Simulation summary

| crystal | space group | case | method | computed band gap [eV] | experiment |
|---|---|---|---|---|---|
| cubic cesium lead tribromide | Pm3̄m, #221 | on the lattice of CsPbI3 | GGA-PBEsol | 2.02 | - |
| CdI2-type hafnium disulphide | - | - | GW (G₀W₀@PBE) | 1.84 | band gap = 1.9 eV |
| rhombohedral iron sesquisulfide | R3̄c, #167 | +3% uniaxial strain along [0001] | GGA-PBE | 0.00 | - |
| shandite (Ni₃Pb₂S₂) | - | - | HSE06 | 0.00 | - |